Computed values

Au1 Mg1 Si2 Sr1 in No. 119 was studied in AM05, where its near-Fermi-level density of states (DOS, window half-width ≈ 0.2 eV) equals 0.233 states/eV per atom.

Pd$_2$Pt$_6$Si in Immm (-1.5% [010] uniaxial strain) was studied in LDA (VWN), where its near-Fermi-level density of states (DOS, window half-width ≈ 0.2 eV) equals 1.042 states/eV per atom.

Within rVV10, MnIrCoAl in P4/nmm is found to have a near-Fermi-level density of states (DOS, window half-width ≈ 0.2 eV) of 0.693 states/eV per atom, a near-E$_F$ spin polarization of 83.52 %, a Hill-averaged shear modulus G$_H$ of 87.07 GPa, an aggregate Young's modulus Y (VRH) of 227.9 GPa, an elastic stiffness c11 of 345.6 GPa and an elastic stiffness c12 of 91.35 GPa.

HfMoS2Te2 in P3m1 was studied in SCAN, where its near-Fermi-level density of states (DOS, window half-width ≈ 0.2 eV) equals 0.293 states/eV per atom.

Within LAK, Al$_5$CoTi$_2$ in C2/m is found to have a near-Fermi-level density of states (DOS, window half-width ≈ 0.2 eV) of 0.544 states/eV per atom.

Within BEEF-vdW, columbium (Nb) (-3% [001] uniaxial strain) is found to have a near-Fermi-level density of states (DOS, window half-width ≈ 0.2 eV) of 1.596 states/eV per atom, an average v$_F$ of 5.249 10⁵ m/s, an E(ε) − E(0) of 7.700 meV/atom and an axial stress under uniaxial loading (tensile positive) of -4.057 GPa.

Within DFT-PBEsol, rock-salt indium monophosphide in Fm-3m (+2.4% [110] uniaxial strain) is found to have a near-Fermi-level density of states (DOS, window half-width ≈ 0.2 eV) of 0.531 states/eV per atom, an average v$_F$ of 7.391 10⁵ m/s and an axial stress under uniaxial loading (tensile positive) of 2.033 GPa.

CdPt$_2$Sc in P4/mmm (under an applied pressure of 5 GPa) was studied in TM, where its near-Fermi-level density of states (DOS, window half-width ≈ 0.2 eV) equals 0.267 states/eV per atom and its average v$_F$ equals 7.893 10⁵ m/s.

Within DFT-r2SCAN, Mo$_5$V$_2$ in C2/m is found to have a near-Fermi-level density of states (DOS, window half-width ≈ 0.2 eV) of 0.526 states/eV per atom, a Hill-averaged shear modulus G$_H$ of 107.4 GPa, an aggregate Young's modulus Y (VRH) of 282.1 GPa, a Poisson's ratio (Hill) of 0.314, a v$_L$ (polycrystal) of 6.535 km/s and a v$_t$ (polycrystal) of 3.406 km/s.

C$_3$Nb$_2$Ta$_2$Ti$_2$ in C2/m ((001) in-plane biaxial strain of +1.5%) was studied in DFT-PBEsol, where its near-Fermi-level density of states (DOS, window half-width ≈ 0.2 eV) equals 0.545 states/eV per atom, its E(ε) − E(0) equals 7.421 meV/atom and its mean in-plane stress (negative in compression) equals 5.780 GPa.

LiO$_6$Pb$_2$Ru in I4/m was studied in r2SCAN+rVV10, where its near-Fermi-level density of states (DOS, window half-width ≈ 0.2 eV) equals 0.346 states/eV per atom.

Within rMS-RPBEl, TiPtGe in P4/nmm (+2.25% biaxial strain in the (001) plane, other dimensions held) is found to have a near-Fermi-level density of states (DOS, window half-width ≈ 0.2 eV) of 0.319 states/eV per atom, an E(ε) − E(0) of 13.17 meV/atom and a mean in-plane stress (negative in compression) of 6.225 GPa.

S$_2$Se$_4$Ta$_2$V in P3m1 was studied in DFT-PBEsol, where its near-Fermi-level density of states (DOS, window half-width ≈ 0.2 eV) equals 0.728 states/eV per atom, its near-E$_F$ spin polarization equals -16.99 % and its maximum site-projected spin moment equals 0.710 μB.

Within OFR2, Sr2RuAlSe6 in Fm-3m is found to have a near-Fermi-level density of states (DOS, window half-width ≈ 0.2 eV) of 0.805 states/eV per atom, a near-E$_F$ spin polarization of 8.23 % and a maximum site-projected spin moment of 1.053 μB.

Within DFT-HSE06, NiTiV$_3$Zr in R3m is found to have a near-Fermi-level density of states (DOS, window half-width ≈ 0.2 eV) of 0.624 states/eV per atom.

Within r2SCAN+D3(BJ), CaCuO$_2$ in P2$_1$/m (under an applied pressure of 6 GPa) is found to have a near-Fermi-level density of states (DOS, window half-width ≈ 0.2 eV) of 0.232 states/eV per atom.

Within DFT-PBEsol, Hf$_2$NbSn in Cmcm is found to have a near-Fermi-level density of states (DOS, window half-width ≈ 0.2 eV) of 0.792 states/eV per atom, a Hill-averaged shear modulus G$_H$ of 52.35 GPa, an aggregate Young's modulus Y (VRH) of 138.9 GPa, a Poisson's ratio (Hill) of 0.327, a v$_L$ (polycrystal) of 4.153 km/s and a v$_t$ (polycrystal) of 2.105 km/s.

Within mBEEF, CoGeMn$_2$ in F-43m (remark: doubtful: the run may have ended in a false, metastable or unconverged electronic or spin state) is found to have a near-Fermi-level density of states (DOS, window half-width ≈ 0.2 eV) of 0.437 states/eV per atom, an average v$_F$ of 4.250 10⁵ m/s, a near-E$_F$ spin polarization of -13.59 % and a maximum site-projected spin moment of 3.801 μB.

AlO$_6$V$_2$ in C2/m was studied in DFT-PBEsol, where its near-Fermi-level density of states (DOS, window half-width ≈ 0.2 eV) equals 0.398 states/eV per atom, its near-E$_F$ spin polarization equals 81.36 % and its maximum site-projected spin moment equals 0.484 μB.

AuInPd$_4$ in C2/m ((001) in-plane biaxial strain of -1.6%) was studied in DFT (LDA), where its near-Fermi-level density of states (DOS, window half-width ≈ 0.2 eV) equals 0.447 states/eV per atom.

Within DFT-r2SCAN, SrHg3Ga in I4mm is found to have a near-Fermi-level density of states (DOS, window half-width ≈ 0.2 eV) of 0.425 states/eV per atom.

AgPt$_7$ in R-3m was studied in DFT-r2SCAN, where its near-Fermi-level density of states (DOS, window half-width ≈ 0.2 eV) equals 1.505 states/eV per atom.

Within DFT (LDA), CrPt$_5$ in P4/mmm ((001) in-plane biaxial strain of -1%) is found to have a near-Fermi-level density of states (DOS, window half-width ≈ 0.2 eV) of 1.230 states/eV per atom and a maximum site-projected spin moment of 0.000 μB.

MgCd2Hg2S5 in C2/m was studied in DFT-PBEsol, where its near-Fermi-level density of states (DOS, window half-width ≈ 0.2 eV) equals 0.243 states/eV per atom.